- Mg6CdZnSe8 in C2/m, monoclinic: DFT (PBE) mean electron mass 0.23 m_e
- Sc5InN6 in Cmmm, -1% biaxial strain in the (100) plane: AM05 (remark: doubtful: the gap is so narrow that the bands may be inverted) mean electron mass 0.25 m_e
- Li3SbS4 in I-43m: AM05 mean electron mass 1.01 m_e
- Pb5SnO6, isolated sheet: DFT (r2SCAN) mean electron mass 0.48 m_e
- CdZnSe2 in P-4m2, +3% biaxial strain in the (001) plane: DFT (r2SCAN) mean electron mass 0.11 m_e
- Na6CdBr8 in Fm-3m, cubic, on the lattice of Na6CdCl8: r2SCAN+D3(BJ) mean electron mass 0.39 m_e
- 10H-zinc monosulfide in P6_3mc, hexagonal, +1.5% biaxial strain in the (0001) plane: PW91 mean electron mass 0.17 m_e; vs experimental value: unstrained ZnS (phase not stated): electron mass 0.28 m_e (300 K)
- GdLuO3 in P3m1, trigonal: DFT (PBEsol) (remark: doubtful) mean electron mass 9.26 m_e
- CaSrTi2O6 in Amm2, orthorhombic: DFT (r2SCAN) mean electron mass 0.69 m_e
- ScZnInO4 in R3m: DFT (LDA) mean electron mass 0.26 m_e
- HfZrTiSiO8 in P2, -1% biaxial strain in the (100) plane: DFT (PBEsol) mean electron mass 1.00 m_e
- Sb3AsSe3 in R3m, -2.4% uniaxial strain along [1-100]: PBE+D3(BJ) (remark: doubtful) mean electron mass 1.35 m_e
- ScNbO4 (scandium orthoniobate) in Cmmm, orthorhombic, -1.2% biaxial strain in the (010) plane: DFT (PBEsol) mean electron mass 0.82 m_e
- ordered Sn0.1Si0.4Ge0.5 in I-4m2, tetragonal, -1.2% biaxial strain in the (001) plane: DFT (PBE) (remark: doubtful) mean electron mass 0.25 m_e
- BaSrZr2O6 in Amm2: DFT (PBE) mean electron mass 0.53 m_e
- LiInHf2O6 in Pmm2, orthorhombic: DFT (PBEsol) mean electron mass 0.54 m_e
- MgCdZn2O4 in Amm2, orthorhombic: vdW-DF-cx mean electron mass 0.18 m_e
- CsPbFBr2 in P4/mmm, tetragonal, -0.75% uniaxial strain along [110]: rev-vdW-DF2 mean electron mass 0.26 m_e
- In3BN4 in Pm, monoclinic: LAK mean electron mass 0.12 m_e
- Ge2NF in Pmn21: DFT (LDA) mean electron mass 0.17 m_e
- CaPbSn2O6 in Amm2, orthorhombic: DFT (PBEsol) mean electron mass 0.53 m_e
- WMoS2Se2 in P-6m2, hexagonal, +1.5% uniaxial strain along [1-100]: GFN1-xTB (tight binding) mean electron mass 0.57 m_e
- Zn8S2Se3Te3 in Pm, monoclinic, -4.5% biaxial strain in the (001) plane, other dimensions held: GLLB-SC mean electron mass 0.14 m_e
- Rb2Te (dirubidium telluride) in P6_3/mmc, hexagonal, at 6 GPa: DFT (LDA) mean electron mass 0.25 m_e